formula & space group & system & functional & remark & result \\
\hline
NaCa2InCl6 & R3 & - & DFT (PBEsol) & - & lowest zone-center optical phonon frequency (negative if imaginary) 52.64 cm-1; average ε∞ 3.172; orientationally averaged refractive index in the long-wavelength limit 1.781; birefringence Δn (ne − no) -0.026 \\
Ca2HfS4 & I4/mmm & - & DFT (PBEsol) & - & lowest zone-center optical phonon frequency (negative if imaginary) -114.5 cm-1; onset of the high-absorption region (α ≥ 10/μm) 1.945 eV; reflectance R at λ = 589 nm 31.27 %; real refractive index (589 nm) 3.442; optical constant k at λ = 589 nm 0.550; real refractive index (193 nm) 2.016 \\
CaLaRh2 & Fm-3m & - & SevenNet-0 (machine-learned potential) & - & bulk modulus 70 GPa \\
Ti2CS & R3m & on the lattice of Hf2CS & SCAN & - & average band velocity magnitude at EF 2.740 10⁵ m/s \\
orthorhombic In1 La1 O3 & Imma & - & DFT (PBEsol) & without LO-TO splitting & highest Γ-point phonon frequency 625 cm-1 \\
tetragonal Ag1 Mg1 Rb1 Te2 & I-4m2 & -1% uniaxial strain along [001] & DFT (r2SCAN) & - & static k value 10.2 \\
Nb2CrCu & Fm-3m & - & DFT (PBEsol) & - & bulk modulus 203 GPa \\
tetragonal ordered Cs0.5K0.5TlPb & P4mm & - & DFT (r2SCAN) & - & bulk modulus 14 GPa \\
rhombohedral B2 Ca1 O6 Zr1 & R-3c & - & DFT (PBEsol) & - & bulk modulus 118 GPa \\
hexagonal Cu2 Sc1 & P6/mmm & - & r²SCAN-L & - & heat of formation -0.19 eV per atom \\
YSc2AlO6 & R3 & - & DFT (PBEsol) & - & polycrystalline longitudinal elastic wave velocity vl 7.866 km s⁻¹; polycrystalline shear wave velocity 4.415 km s⁻¹; elastic Debye temperature θD 634.4 K \\
cubic Rh1 Sn2 & Fm-3m & - & rev-vdW-DF2 & - & bulk modulus 90 GPa \\
hexagonal Au1 Hf4 N2 S1 & P-6m2 & - & PET-OMat-S (machine-learned potential) & without LO-TO splitting & highest Γ-point phonon frequency 517 cm-1 \\
cubic Cu1 In1 Sb1 & F-43m & on the lattice of AgCuSb & HSE12+SOC & - & computed energy band gap 0.00 eV \\
orthorhombic As1 B1 In1 P1 & Pmm2 & - & DFT-LDA & - & average volume per atom 18.2 A^3/atom \\
orthorhombic Al4 N1 P3 & Amm2 & +1.5% biaxial strain in the (001) plane & hybrid DFT (HSE06) & - & computed Eg (direct) 0.309 eV \\
tetragonal Al4 Ca1 Zn3 & P4/mmm & - & vdW-DF3-opt1 & - & DOS within ~0.2 eV of EF 0.305 states/eV per atom \\
ZrFe4Au & F-43m & -0.5% biaxial strain in the (001) plane & hybrid DFT (HSE06) & - & DOS within ~0.2 eV of EF 0.522 states/eV per atom; spin polarization near EF -7.73 %; maximum local spin moment 3.003 μB; strain energy 0.511 meV per atom; mean biaxial stress (tension positive) -1.195 GPa \\
trigonal Hf3 S2 Se3 Te1 & P3m1 & - & DFT-LDA & - & average volume per atom 23.0 A^3/atom \\
cubic In1 Li1 Nb1 Rh1 & F-43m & - & PBEsol+DMFT & - & max. long-lived d moment (PM state) 0.000 μB; largest instantaneous d-electron local moment 1.772 μB \\
CsRbCaClI3 & Imm2 & - & DFT (r2SCAN) & - & average volume per atom 45.2 A^3/atom \\
GdIr2Ga2 & I4/mmm & - & hybrid DFT (HSE06) & - & elastic constant C13 100.4 GPa; elastic constant C33 221.5 GPa; elastic constant C44 54.80 GPa; maximum local spin moment 7.147 μB; Poisson's ratio from the Hill-averaged bulk and shear moduli 0.303; polycrystalline longitudinal elastic wave velocity vl 4.268 km s⁻¹ \\
rhombohedral Au1 Ba2 N1 & R-3m & - & PBEsol+D3 & - & average volume per atom 26.3 A^3/atom \\
ZnCN2 & I-42d & at 4 GPa & MACE-MPA-0 (machine-learned potential) & without LO-TO splitting & highest Γ-point phonon frequency 2143 cm-1 \\